Computed values

Formula, Symmetry, Case, Functional, Density of states within about 0.4 eV of the Fermi energy [states/eV per atom]
Sc8Se7N, Fmmm, close pair, r2SCAN meta-GGA, 0.570
orthorhombic Ge1 Ni2 Sb1 Zr2, "Fdd2, no. 43", "hafnium on the zirconium site, 1 in 8", HSE06 hybrid DFT, 0.304
Ca2LaSe3, P-3m1, -, PBEsol+D3(BJ), 0.307
tetragonal Pd1 Pt1 Sc1 Zn1, "I-4m2, no. 119", "neutral vacant platinum site, 32-atom cell", r2SCAN meta-GGA, 0.406